Relaxed structures from a DFT study of these cases:
- an O vacancy with added S near the interface of HfO2/SiO2 on Si0.75Ge0.25(001) strained to Si
- an O vacancy near the interface of HfO2/SiO2 on Si0.75Ge0.25(001) strained to Si

They can include metastable forms and reference structures, such as a clean host or a free molecule. Learned potentials proposed many of the starting structures, and made any amorphous part.

A periodic cell (Ge22H4Hf33O129SSi100), relaxed in HSE06:
289
Lattice="10.8885 0 0 0 10.8885 0 1.0626 -0.3853 38.1647" pbc="T T T"
O 2.852 2.76 0.106
Si 4.054 3.857 0.236
O 8.323 8.136 0.155
Si 9.486 9.27 0.213
Si 1.605 1.743 0.341
Si 2.008 7.067 0.297
Si 4.079 9.394 0.294
Si 7.213 6.985 0.414
Si 7.505 1.803 0.504
Si 9.142 3.566 0.507
Si 0.255 8.14 1.509
Ge 2.837 0.057 1.56
Si 8.523 0.051 1.641
Si 5.683 2.776 1.624
Si 3.077 5.509 1.639
Ge 5.595 8.182 1.643
Ge 8.309 5.39 1.748
Ge 0.072 2.752 1.775
Si 4.305 1.376 2.95
Ge 1.565 4.215 2.998
Si 9.821 6.791 2.967
Si 1.527 9.52 2.982
Ge 7.03 9.617 2.976
Si 6.92 4.092 3.146
Si 4.341 6.801 3.117
Si 9.773 1.288 3.183
Si 5.624 0.043 4.379
Ge 2.94 2.74 4.36
Si 8.354 2.713 4.429
Si 0.211 5.508 4.438
Si 2.922 8.198 4.373
Ge 8.415 8.162 4.35
Si 5.656 5.472 4.522
Si 0.267 10.842 4.477
Si 1.597 1.369 5.803
Si 6.986 1.369 5.756
Si 4.265 4.104 5.792
Si 9.744 4.096 5.777
Si 7.05 6.835 5.821
Si 1.577 6.853 5.756
Si 4.297 9.548 5.767
Si 9.753 9.519 5.782
Ge 8.368 0.007 7.139
Ge 5.62 2.714 7.148
Si 2.979 0.045 7.159
Si 0.219 2.733 7.155
Ge 2.913 5.483 7.166
Si 8.419 5.477 7.16
Ge 11.085 8.146 7.174
Si 5.668 8.198 7.164
Si 9.752 1.375 8.526
Si 1.55 4.1 8.548
Ge 7.011 4.127 8.529
Si 4.329 6.824 8.543
Ge 1.591 9.571 8.539
Si 4.301 1.363 8.59
Si 9.731 6.794 8.593
Si 7.018 9.539 8.561
Si 5.7 0.023 9.939
Si 11.056 0.004 9.902
Ge 8.37 2.713 9.94
Si 2.955 2.788 9.897
Si 11.096 5.439 9.943
Si 5.642 5.469 9.933
Si 8.378 8.188 9.932
Ge 2.984 8.182 9.96
Si 1.566 1.391 11.136
Si 4.318 4.113 11.341
Si 9.714 4.108 11.296
Si 1.558 6.808 11.301
Si 6.999 6.832 11.264
Si 9.716 9.548 11.337
Si 4.399 9.556 11.314
Si 7.009 1.362 11.379
Ge 2.974 0.107 12.521
Ge 11.064 2.641 12.558
Si 2.972 5.535 12.661
Ge 8.335 5.489 12.684
Si 11.105 8.175 12.67
Si 8.36 0.002 12.755
Si 5.667 2.739 12.755
Ge 5.727 8.166 12.766
Ge 1.581 4.073 13.866
Si 1.67 9.566 13.874
Si 4.312 1.332 14.087
Si 9.777 1.294 14.085
Si 6.997 4.118 14.149
Si 9.751 6.842 14.073
Si 4.233 6.879 14.154
Ge 7.102 9.55 14.315
Si 2.642 2.497 15.225
Si 10.928 5.2 15.218
Si 0.572 0.128 15.31
Si 8.71 2.967 15.313
Si 3.317 8.75 15.328
Si 5.107 10.401 15.376
Si 5.696 5.633 15.466
O 1.567 1.361 15.674
Si 8.43 7.996 15.655
O 9.826 4.089 15.771
H 0.802 5.804 16.328
O 8.133 2.224 16.646
O 2.974 3.27 16.602
S 6.875 6.958 16.623
O 11.315 10.228 16.745
H 5.334 -0.076 16.79
O 4.911 5.105 16.803
O 2.583 8.627 16.817
O 9.235 8.29 17.071
Si 1.407 9.334 17.7
Si 2.502 3.35 18.138
O 6.377 3.437 18.113
O 10.055 5.964 18.135
Si 7.82 2.71 18.156
O 0.99 3.959 18.234
Si 5.208 4.538 18.284
Si 9.925 7.564 18.358
O 0.514 8.212 18.448
O 9.144 3.544 18.615
O 2.597 1.875 18.747
O 3.727 4.161 18.849
Si 10.444 4.525 18.79
O 2.096 10.222 18.858
O 7.532 1.456 19.102
O 5.861 5.51 19.412
Si 2.061 0.713 19.701
O 9.091 7.807 19.756
O 11.412 1.136 20.033
O 6.624 10.077 20.122
Si 7.508 0.532 20.411
O 10.66 4.744 20.363
O 9.083 0.202 20.674
Si 6.332 5.17 20.929
O 2.915 0.591 21.055
Si 10.366 0.983 21.226
O 7.777 4.526 21.227
Si 9.189 7.988 21.367
Hf 5.961 8.787 21.435
O 5.239 4.152 21.595
O 6.331 6.648 21.618
O 7.017 1.226 21.775
O 3.217 5.762 21.834
O 10.327 8.943 21.826
O 10.022 2.393 22.031
Hf 9.669 4.443 21.975
O 4.121 8.232 22.044
O 9.284 6.561 22.19
O 7.819 8.538 22.157
O 2.814 3.153 22.348
O 1.528 7.704 22.328
Si 3.854 4.371 22.358
O 11.04 0.274 22.517
Si 2.989 7.19 22.537
O 5.406 10.247 22.732
Hf 3.109 1.04 22.963
O 11.242 4.792 23.301
Hf 0.682 9.236 23.317
Hf 7.549 6.624 23.448
O 2.581 9.956 23.457
Hf 6.553 0.851 23.671
O 4.869 1.941 23.735
O 1.557 1.823 23.901
O 3.815 4.605 24.012
O 6.444 5.008 23.979
Hf 10.414 1.546 24.114
O 8.382 1.987 24.144
O 8.825 4.861 24.082
O 3.328 7.211 24.208
O 5.861 7.602 24.185
Hf 1.816 3.835 24.336
Hf 4.43 9.188 24.279
O 11.431 7.827 24.837
Hf 10.397 6.028 24.877
O 8.695 7.425 24.918
O 10.618 10.618 24.905
Hf 5.022 5.92 25.146
O 6.196 10.157 25.05
O 3.688 0.343 25.228
Hf 7.475 3.608 25.168
O 10.975 3.07 25.424
O 1.35 5.487 25.607
O 6.556 1.679 25.679
Hf 4.518 2.193 25.872
O 2.692 3.009 26.053
O 5.566 4.011 26.089
Hf 2.136 7.314 26.171
O 3.691 8.775 26.18
O 6.673 6.272 26.487
O 3.733 6.023 26.666
O 8.591 9.76 26.671
O 9.758 5.992 26.752
Hf 6.809 -0.246 26.907
Hf 8.282 7.575 26.924
O 1.44 0.77 27.023
O 1.267 9.12 27.034
Hf 10.508 10.422 26.955
O 7.966 3.752 27.063
Hf 3.003 10.469 27.068
O 9.912 1.451 27.206
Hf 0.92 2.708 27.318
O 4.678 0.895 27.506
O 6.487 8.823 27.718
Hf 6.493 4.916 28.052
O 1.922 6.894 28.226
O 9.964 7.929 28.165
O 7.245 1.138 28.336
O 10.368 3.914 28.357
Hf 8.855 2.498 28.536
O 2.224 3.781 28.48
O 4.893 3.675 28.623
Hf 3.362 5.465 28.65
O 8.008 6.173 28.698
Hf 9.94 5.859 28.896
O 5.201 6.393 29.003
O 2.759 9.711 29.032
O 10.603 10.321 29.033
Hf 0.817 8.506 29.134
Hf 5.582 1.876 29.359
O 0.906 1.865 29.522
Hf 5.758 8.33 29.547
O 7.282 3.464 29.566
O 5.392 10.481 29.808
O 3.717 1.503 30.057
O 11.044 6.935 30.268
O 9.251 1.865 30.424
Hf 2.344 2.966 30.361
O 2.883 5.1 30.535
O 7.369 8.214 30.534
Hf 10.879 0.481 30.742
Hf 3.597 10.361 30.68
O 9.531 4.64 30.915
O 0.893 9.352 31.042
O 4.404 8.478 31.054
O 5.844 2.489 31.403
Hf 7.917 3.234 31.555
O 1.936 0.839 31.762
O 1.055 3.68 31.823
Si 10.574 4.487 32.127
Si 7.706 8.406 32.099
O 3.502 3.382 32.221
O 7.068 4.917 32.247
Hf 11.153 7.858 32.299
O 9.871 0.093 32.437
O 2.391 7.207 32.418
O 9.164 7.845 32.358
O 7.458 9.949 32.482
Hf 2.508 5.181 32.615
Si 4.821 2.592 32.672
O 7.807 1.703 32.795
O 11.234 5.805 32.771
O 6.502 7.586 32.915
O 3.208 9.834 32.858
O 4.243 1.114 33.039
Si 8.404 0.244 33.086
Si 2.736 0.467 33.149
O 4.729 5.948 33.104
Hf 4.051 7.947 33.118
O 9.771 3.577 33.239
Si 6.376 5.937 33.253
O 5.423 3.301 34.011
O 11.184 8.703 34.095
O 1.917 0.776 34.467
O 2.438 5.196 34.576
O 8.261 0.058 34.709
O 7.186 5.84 34.665
Si 9.983 3.421 34.896
O 3.417 7.604 34.975
O 11.508 2.873 35.242
O 8.797 2.487 35.429
O 9.627 4.895 35.438
O 9.264 7.451 35.411
O 3.485 2.521 35.498
Si 5.109 2.778 35.538
Si 10.758 8.124 35.529
Si 1.954 1.944 35.6
Si 8.486 6.049 35.627
Si 2.444 6.443 35.598
Si 7.806 1.229 35.721
O 6.195 1.555 35.666
O 11.828 6.971 35.886
O 5.443 3.764 36.794
O 10.815 9.193 36.782
O 1.87 1.246 37.057
O 2.852 5.872 37.068
O 7.871 5.982 37.126
O 8.116 0.771 37.228
H 5.795 9.584 37.255
H 10.696 3.616 37.353
O 4.023 7.918 37.985

A periodic cell (Ge22H4Hf33O129SSi100), relaxed in HSE06:
289
Lattice="10.8885 0 0 0 10.8885 0 1.0626 -0.3853 38.1647" pbc="T T T"
O 2.834 2.754 0.103
Si 4.038 3.848 0.233
O 8.301 8.129 0.151
Si 9.468 9.258 0.212
Si 1.591 1.733 0.338
Si 1.989 7.051 0.3
Si 4.053 9.379 0.262
Si 7.197 6.973 0.408
Si 7.489 1.789 0.499
Si 9.123 3.552 0.488
Ge 2.821 0.042 1.535
Si 0.235 8.126 1.497
Si 8.505 0.04 1.635
Si 5.666 2.764 1.611
Si 3.063 5.499 1.634
Ge 5.568 8.172 1.614
Ge 8.294 5.375 1.728
Ge 0.051 2.741 1.758
Si 4.283 1.362 2.923
Si 9.801 6.776 2.943
Ge 6.998 9.605 2.948
Ge 1.541 4.205 2.975
Si 1.507 9.511 2.957
Si 6.903 4.082 3.125
Si 4.325 6.798 3.099
Si 9.753 1.282 3.167
Ge 2.913 2.725 4.324
Ge 8.383 8.144 4.308
Si 2.897 8.191 4.347
Si 5.596 0.03 4.35
Si 8.331 2.703 4.406
Si 0.186 5.495 4.411
Si 0.247 10.831 4.449
Si 5.64 5.466 4.495
Si 6.955 1.358 5.719
Si 4.239 4.095 5.742
Si 9.721 4.085 5.75
Si 1.548 6.843 5.719
Si 4.268 9.541 5.739
Si 9.714 9.506 5.727
Si 1.574 1.359 5.771
Si 7.034 6.824 5.793
Si 2.947 0.036 7.129
Ge 8.335 -0.01 7.087
Ge 5.585 2.707 7.099
Si 11.084 2.721 7.12
Ge 2.89 5.47 7.113
Si 8.396 5.46 7.134
Ge 11.034 8.132 7.114
Si 5.648 8.191 7.12
Si 4.27 1.368 8.548
Si 9.716 1.354 8.468
Si 1.533 4.093 8.498
Ge 6.976 4.104 8.486
Si 4.313 6.806 8.477
Si 6.986 9.538 8.519
Ge 1.526 9.557 8.471
Si 9.703 6.79 8.557
Si 11.004 -0.013 9.849
Ge 2.937 8.165 9.845
Si 5.67 0.036 9.891
Ge 8.328 2.67 9.883
Si 2.929 2.79 9.862
Si 11.089 5.437 9.887
Si 5.613 5.454 9.882
Si 8.33 8.176 9.885
Si 1.517 1.382 11.062
Si 9.68 4.094 11.184
Si 1.586 6.79 11.236
Si 6.946 6.825 11.218
Si 4.303 9.564 11.18
Si 4.305 4.109 11.312
Si 9.661 9.533 11.288
Si 6.976 1.345 11.372
Ge 2.93 0.112 12.443
Ge 11.001 2.631 12.459
Si 11.123 8.176 12.545
Ge 8.332 5.466 12.579
Ge 5.556 8.165 12.617
Si 2.978 5.528 12.653
Si 8.293 -0.056 12.755
Si 5.661 2.764 12.751
Ge 1.584 3.997 13.76
Si 1.605 9.598 13.795
Si 9.899 6.705 13.875
Si 4.261 1.338 14.013
Si 9.71 1.319 14
Si 7.007 4.18 14.13
Si 4.214 6.903 14.166
Ge 6.834 9.505 14.194
Si 10.988 5.118 15.13
O 9.147 7.496 15.106
Si 0.497 0.194 15.204
Si 2.621 2.481 15.161
Si 8.699 2.981 15.281
Si 3.17 8.76 15.3
Si 4.949 10.418 15.326
Si 5.997 5.956 15.404
Si 7.633 7.766 15.627
O 1.536 1.371 15.669
O 9.835 4.085 15.729
H 0.798 5.795 16.242
O 3.022 3.348 16.475
O 8.183 2.209 16.627
O 11.092 10.276 16.6
H 5.283 -0.071 16.722
O 2.351 8.65 16.754
O 5.414 5.579 16.898
Si 1.155 9.399 17.586
S 7.888 8.286 17.687
Si 2.62 3.445 18.036
Si 7.907 2.705 18.142
O 6.51 3.524 18.059
O 1.109 4.059 18.225
Si 5.42 4.7 18.245
O 10.034 5.939 18.169
O 11.05 8.327 18.278
Si 9.695 7.481 18.52
O 2.686 1.96 18.649
O 9.268 3.482 18.601
O 3.888 4.286 18.635
O 1.857 10.324 18.718
Si 10.525 4.514 18.801
O 7.567 1.485 19.124
O 6.009 5.544 19.492
Si 2.048 0.806 19.566
O 0.575 1.354 20.004
O 9.225 7.62 20.072
O 6.768 10.068 20.197
Si 7.605 0.557 20.44
O 10.707 4.724 20.383
O 9.196 0.274 20.695
O 2.948 0.589 20.885
Si 6.406 5.163 21.012
Si 10.483 1.061 21.231
O 7.856 4.537 21.317
Hf 6.042 8.754 21.465
O 5.273 4.153 21.611
Si 9.259 7.969 21.63
O 6.394 6.621 21.728
O 7.089 1.248 21.798
O 3.23 5.774 21.843
Hf 9.748 4.462 22.025
O 4.185 8.213 22
O 10.088 2.417 22.102
O 10.287 9.051 22.054
O 2.838 3.159 22.254
Si 3.867 4.377 22.341
O 1.584 7.775 22.308
O 7.846 8.481 22.323
O 11.276 0.348 22.459
O 9.424 6.562 22.466
Si 3.035 7.218 22.534
Hf 3.08 1.08 22.793
O 5.519 10.184 22.759
O 11.296 4.787 23.349
Hf 0.796 9.287 23.379
O 2.711 10.014 23.437
Hf 7.556 6.593 23.573
Hf 6.59 0.827 23.674
O 4.829 1.827 23.708
O 1.656 1.855 23.938
O 3.836 4.571 24.003
O 6.459 4.952 24.024
Hf 10.489 1.567 24.129
O 8.443 1.94 24.197
O 8.858 4.823 24.18
O 3.353 7.224 24.207
O 5.874 7.564 24.281
Hf 1.862 3.849 24.401
Hf 4.482 9.212 24.351
Hf 10.419 6.055 24.892
O 11.497 7.846 24.859
O 10.709 10.635 24.904
O 8.723 7.431 25.002
O 6.265 10.134 25.076
Hf 7.505 3.568 25.213
Hf 5.033 5.873 25.188
O 3.769 0.244 25.368
O 11.023 3.038 25.459
O 1.365 5.485 25.642
O 6.556 1.661 25.663
Hf 4.517 2.13 25.869
O 2.727 3.01 26.105
O 5.577 3.966 26.136
Hf 2.167 7.301 26.215
O 3.728 8.727 26.245
O 6.703 6.234 26.513
O 3.742 5.982 26.694
O 8.65 9.754 26.701
O 9.809 5.991 26.786
Hf 6.873 -0.265 26.929
Hf 8.313 7.555 26.986
Hf 10.564 10.42 26.976
O 1.496 0.749 27.068
O 7.99 3.723 27.105
O 1.303 9.103 27.082
O 9.955 1.436 27.238
Hf 3.051 10.432 27.155
Hf 0.957 2.683 27.364
O 4.705 0.932 27.572
O 6.535 8.815 27.745
Hf 6.517 4.894 28.085
O 9.981 7.907 28.227
O 7.277 1.125 28.35
O 1.952 6.88 28.265
O 10.399 3.89 28.384
O 2.246 3.766 28.522
Hf 8.889 2.476 28.571
O 4.908 3.695 28.694
Hf 3.395 5.444 28.693
O 8.037 6.142 28.729
Hf 9.971 5.83 28.928
O 5.225 6.394 29.022
O 10.636 10.308 29.047
O 2.781 9.675 29.114
Hf 0.834 8.482 29.177
Hf 5.601 1.873 29.369
O 0.925 1.843 29.547
O 7.303 3.433 29.592
Hf 5.782 8.319 29.574
O 5.425 10.461 29.827
O 3.744 1.485 30.093
O 11.076 6.896 30.304
Hf 2.363 2.94 30.392
O 9.27 1.841 30.457
O 2.902 5.081 30.572
O 7.392 8.179 30.554
Hf 3.65 10.352 30.731
Hf 10.895 0.454 30.771
O 9.543 4.617 30.928
O 4.448 8.464 31.098
O 11.749 9.326 31.08
O 5.856 2.47 31.424
Hf 7.926 3.207 31.582
O 1.947 0.809 31.781
O 1.062 3.653 31.844
Si 10.581 4.46 32.142
Si 7.715 8.372 32.122
O 3.503 3.351 32.252
O 7.072 4.895 32.254
Hf 11.154 7.824 32.327
O 2.398 7.182 32.44
O 9.167 7.802 32.392
O 9.879 0.075 32.464
O 7.469 9.917 32.495
Hf 2.512 5.155 32.639
Si 4.829 2.564 32.686
O 7.804 1.671 32.816
O 11.238 5.77 32.801
O 6.506 7.558 32.935
O 3.213 9.805 32.888
O 4.252 1.079 33.044
Si 8.408 0.215 33.103
O 4.731 5.918 33.123
Hf 4.058 7.917 33.145
Si 2.74 0.438 33.17
O 9.762 3.548 33.243
Si 6.378 5.908 33.263
O 5.429 3.276 34.022
O 11.189 8.687 34.112
O 1.915 0.751 34.48
O 2.436 5.167 34.599
O 8.254 0.027 34.724
O 7.187 5.807 34.673
Si 9.975 3.395 34.901
O 3.418 7.575 35
O 11.502 2.851 35.239
O 8.789 2.461 35.437
O 9.626 4.87 35.442
O 9.264 7.426 35.417
O 3.48 2.499 35.498
Si 5.104 2.757 35.545
Si 10.755 8.105 35.54
Si 1.948 1.927 35.602
Si 8.486 6.025 35.629
Si 2.438 6.417 35.616
Si 7.795 1.203 35.726
O 6.185 1.53 35.678
O 11.824 6.952 35.904
O 5.434 3.752 36.794
O 10.804 9.182 36.784
O 1.856 1.232 37.058
O 2.837 5.836 37.083
O 7.863 5.96 37.124
O 8.103 0.742 37.232
H 5.763 9.564 37.217
H 10.68 3.598 37.335
O 3.992 7.904 37.969

A periodic cell (Ge22H4Hf33O129SSi100, charge +1, net moment 1 μB), relaxed in HSE06:
289
Lattice="10.8885 0 0 0 10.8885 0 1.0626 -0.3853 38.1647" pbc="T T T"
O 2.854 2.801 0.094
O 8.326 8.173 0.14
Si 4.06 3.893 0.22
Si 9.492 9.304 0.199
Si 1.613 1.778 0.336
Si 2.018 7.103 0.294
Si 4.08 9.43 0.261
Si 7.222 7.018 0.403
Si 7.516 1.841 0.496
Si 9.151 3.607 0.486
Ge 2.85 0.095 1.539
Si 0.265 8.183 1.492
Si 8.539 0.093 1.627
Si 5.694 2.821 1.607
Si 3.095 5.552 1.628
Ge 5.599 8.226 1.614
Ge 8.325 5.431 1.732
Ge 0.08 2.798 1.758
Si 4.314 1.421 2.925
Si 9.834 6.838 2.945
Ge 7.031 9.665 2.944
Ge 1.573 4.264 2.974
Si 1.536 9.567 2.96
Si 6.931 4.139 3.127
Si 4.356 6.851 3.099
Si 9.783 1.337 3.166
Ge 2.95 2.79 4.328
Si 2.932 8.25 4.349
Ge 8.424 8.217 4.311
Si 5.634 0.094 4.351
Si 8.365 2.764 4.408
Si 0.224 5.559 4.414
Si 0.281 0.005 4.454
Si 5.674 5.527 4.502
Si 6.991 1.423 5.727
Si 1.587 6.907 5.729
Si 4.306 9.605 5.739
Si 9.752 9.577 5.745
Si 1.61 1.425 5.773
Si 4.274 4.158 5.756
Si 9.757 4.151 5.751
Si 7.075 6.896 5.789
Si 2.99 0.106 7.128
Ge 8.377 0.071 7.109
Si 0.236 2.792 7.123
Ge 5.626 2.772 7.114
Ge 2.929 5.539 7.132
Si 8.438 5.539 7.132
Ge 11.079 8.201 7.129
Si 5.695 8.263 7.12
Si 9.756 1.449 8.491
Si 1.565 4.159 8.516
Ge 7.016 4.195 8.485
Si 4.366 6.881 8.483
Ge 1.575 9.634 8.48
Si 7.026 9.609 8.53
Si 4.305 1.432 8.56
Si 9.749 6.855 8.571
Si 5.711 0.106 9.907
Si 11.054 0.07 9.857
Ge 8.387 2.81 9.901
Si 2.97 2.86 9.877
Si 5.658 5.53 9.9
Si 11.128 5.503 9.916
Ge 3.001 8.245 9.85
Si 8.379 8.25 9.893
Si 1.557 1.463 11.087
Si 1.658 6.854 11.228
Si 7.012 6.889 11.236
Si 4.357 9.629 11.218
Si 7.018 1.473 11.335
Si 4.341 4.187 11.329
Si 9.72 4.208 11.277
Si 9.721 9.604 11.285
Ge 2.967 0.181 12.461
Ge 11.057 2.712 12.511
Si 11.2 8.23 12.524
Ge 5.627 8.2 12.648
Si 8.354 0.091 12.677
Si 3.018 5.596 12.687
Ge 8.375 5.612 12.701
Si 5.7 2.851 12.759
Ge 1.598 4.108 13.84
Si 1.657 9.641 13.806
Si 4.279 1.438 14.015
Si 9.75 1.377 14.027
Si 9.969 6.892 13.974
Ge 6.865 9.726 14.078
Si 7.034 4.247 14.178
Si 4.274 6.965 14.21
O 9.461 7.997 15.103
Si 0.521 0.199 15.227
Si 2.623 2.526 15.196
Si 10.969 5.208 15.211
Si 8.716 3.027 15.309
Si 3.257 8.836 15.299
Si 4.997 10.532 15.319
Si 5.826 5.803 15.572
O 1.546 1.391 15.663
Si 8.124 8.655 15.747
O 9.842 4.133 15.794
H 0.815 5.81 16.346
O 8.165 2.226 16.628
O 3.031 3.245 16.592
H 5.377 0.013 16.712
O 11.176 10.297 16.668
S 7.044 7.165 16.799
O 2.453 8.691 16.772
O 5.047 5.187 16.875
Si 1.256 9.4 17.599
Si 2.601 3.232 18.138
Si 7.854 2.608 18.163
O 6.473 3.439 18.155
O 10.133 5.769 18.219
O 11.125 8.235 18.214
O 1.077 3.816 18.308
Si 5.288 4.52 18.322
O 2.673 1.734 18.704
O 9.228 3.343 18.686
Si 10.06 7.237 18.737
O 3.818 4.052 18.847
Si 10.529 4.284 18.891
O 1.854 10.157 18.884
O 7.495 1.337 19.065
O 5.894 5.49 19.471
Si 2.035 0.661 19.711
O 9.079 7.612 19.909
O 11.443 1.228 20.085
O 6.687 9.957 20.15
Si 7.534 0.444 20.405
O 10.698 4.656 20.433
O 9.13 0.177 20.628
O 2.907 0.483 21.043
Si 6.366 5.131 20.984
Si 10.378 0.965 21.251
O 7.814 4.483 21.25
Si 9.183 7.939 21.543
Hf 5.965 8.726 21.495
O 5.267 4.117 21.633
O 6.399 6.609 21.674
O 7.05 1.129 21.776
O 10.366 8.897 21.795
O 3.209 5.69 21.852
O 4.122 8.147 21.991
O 10.009 2.347 22.081
Hf 9.672 4.374 22.063
O 2.846 3.073 22.337
O 9.314 6.514 22.324
O 1.533 7.648 22.326
O 7.834 8.517 22.277
Si 3.864 4.307 22.376
O 11.032 0.218 22.527
Si 2.995 7.13 22.543
O 5.379 10.198 22.753
Hf 3.129 0.979 22.956
O 11.255 4.738 23.334
Hf 0.706 9.186 23.338
O 2.592 9.891 23.461
Hf 7.54 6.569 23.551
Hf 6.568 0.786 23.687
O 4.883 1.876 23.74
O 1.575 1.758 23.9
O 3.814 4.538 24.029
O 6.444 4.942 24.007
O 8.832 4.79 24.133
Hf 10.427 1.475 24.161
O 8.393 1.915 24.169
O 3.336 7.165 24.211
O 5.85 7.552 24.216
Hf 4.426 9.15 24.334
Hf 1.823 3.769 24.368
O 11.448 7.772 24.844
Hf 10.406 5.978 24.917
O 10.64 10.541 24.922
O 8.712 7.384 24.971
O 6.211 10.102 25.062
O 3.699 0.269 25.234
Hf 7.47 3.536 25.204
Hf 5.011 5.852 25.175
O 10.994 3.004 25.443
O 1.36 5.429 25.632
O 6.558 1.619 25.692
Hf 4.519 2.128 25.882
O 2.7 2.947 26.073
O 5.559 3.945 26.108
Hf 2.138 7.259 26.203
O 3.694 8.718 26.215
O 6.683 6.21 26.492
O 3.734 5.971 26.686
O 8.591 9.717 26.695
O 9.779 5.946 26.788
Hf 6.811 10.594 26.934
O 1.442 0.716 27.033
Hf 8.287 7.533 26.974
Hf 10.508 10.367 26.988
O 7.971 3.702 27.084
O 1.27 9.066 27.052
Hf 3 10.417 27.102
O 9.912 1.399 27.212
Hf 0.929 2.654 27.359
O 4.678 0.845 27.515
O 6.491 8.77 27.73
Hf 6.503 4.873 28.083
O 1.934 6.85 28.248
O 9.965 7.893 28.192
O 7.247 1.093 28.351
O 10.374 3.862 28.372
O 2.236 3.737 28.499
Hf 8.863 2.445 28.558
O 4.901 3.641 28.651
Hf 3.375 5.417 28.683
O 8.015 6.135 28.717
Hf 9.949 5.806 28.931
O 5.214 6.352 29.018
O 2.758 9.673 29.051
O 10.61 10.281 29.052
Hf 0.824 8.461 29.159
Hf 5.588 1.838 29.382
O 0.914 1.82 29.524
O 7.296 3.424 29.579
Hf 5.763 8.293 29.57
O 5.398 10.443 29.816
O 3.723 1.465 30.066
O 11.058 6.89 30.283
O 9.263 1.829 30.442
Hf 2.346 2.924 30.386
O 7.38 8.188 30.542
O 2.884 5.059 30.555
Hf 3.604 10.327 30.7
Hf 10.887 0.441 30.767
O 9.541 4.615 30.91
O 4.403 8.442 31.061
O 0.895 9.315 31.059
O 5.848 2.459 31.409
Hf 7.924 3.204 31.577
O 1.941 0.811 31.77
O 1.053 3.642 31.836
Si 10.577 4.459 32.131
Si 7.713 8.371 32.111
O 3.501 3.344 32.236
O 7.067 4.889 32.246
Hf 11.16 7.823 32.322
O 2.397 7.171 32.429
O 9.17 7.804 32.367
O 9.873 0.063 32.455
O 7.466 9.912 32.5
Hf 2.513 5.147 32.642
Si 4.826 2.56 32.681
O 7.804 1.667 32.8
O 11.239 5.769 32.784
O 6.499 7.553 32.913
O 3.209 9.804 32.863
O 4.252 1.077 33.039
Si 8.405 0.212 33.105
O 4.728 5.914 33.116
Hf 4.056 7.915 33.134
Si 2.742 0.438 33.161
O 9.752 3.555 33.23
Si 6.377 5.905 33.258
O 5.434 3.28 34.006
O 11.195 8.694 34.094
O 1.923 0.758 34.474
O 2.434 5.181 34.598
O 8.256 0.041 34.726
O 7.193 5.82 34.665
Si 9.977 3.409 34.893
O 3.416 7.589 34.982
O 11.505 2.86 35.222
O 8.788 2.479 35.423
O 9.631 4.888 35.425
O 9.269 7.447 35.401
O 3.486 2.518 35.483
Si 5.11 2.774 35.538
Si 10.76 8.125 35.531
Si 1.955 1.94 35.594
Si 8.494 6.044 35.622
Si 2.439 6.435 35.613
Si 7.8 1.221 35.728
O 6.19 1.546 35.676
O 11.825 6.968 35.895
O 5.447 3.782 36.774
O 10.821 9.212 36.764
O 1.872 1.261 37.058
O 2.854 5.879 37.083
O 7.883 5.991 37.122
O 8.118 0.78 37.236
H 5.791 9.619 37.22
H 10.707 3.656 37.331
O 4.024 7.953 37.958
